First-principles data

* Ca2PdIn6 (space group P-3m1, trigonal): r2SCAN meta-GGA density of states at the Fermi level 0.44 per eV per atom
* PdAu2Ga3 (space group Pmc21, orthorhombic): r2SCAN meta-GGA density of states at the Fermi level 0.21 per eV per atom
* Cu2IrGa (space group P4/mmm): r2SCAN meta-GGA density of states at the Fermi level 0.25 per eV per atom
* Sr2MgPd4Zn3 (space group P-4m2, tetragonal): r2SCAN meta-GGA density of states at the Fermi level 0.34 per eV per atom
* La2Pt3CuSb4 (space group P-4m2): r2SCAN meta-GGA density of states at the Fermi level 0.28 per eV per atom
* HfCuZn2 (space group F-43m, cubic): r2SCAN meta-GGA density of states at the Fermi level 0.30 per eV per atom
* Ba8AgAu4 (space group C2/m, monoclinic): r2SCAN meta-GGA density of states at the Fermi level 0.90 per eV per atom
* Sc6P2SeS3 (space group C2/m): r2SCAN meta-GGA density of states at the Fermi level 0.39 per eV per atom
* Mg3Pd4Cu (space group R-3m): r2SCAN meta-GGA density of states at the Fermi level 0.39 per eV per atom
* ZrPt2Ag (space group P4/mmm): r2SCAN meta-GGA density of states at the Fermi level 0.27 per eV per atom
* LaMgAg2 (space group Fm-3m, cubic): r2SCAN meta-GGA density of states at the Fermi level 1.10 per eV per atom
* La6CoIn (space group C2/m): r2SCAN meta-GGA density of states at the Fermi level 0.98 per eV per atom
* Cr2GeC (space group R-3m, rhombohedral): r2SCAN meta-GGA density of states at the Fermi level 0.59 per eV per atom
* Hf4TaRu5 (space group P4/mmm, tetragonal): r2SCAN meta-GGA density of states at the Fermi level 0.38 per eV per atom
* FeRhPd2 (space group Pmmn): r2SCAN meta-GGA density of states at the Fermi level 0.64 per eV per atom
* GdCu4Al8 (space group I4/mmm): r2SCAN meta-GGA density of states at the Fermi level 0.25 per eV per atom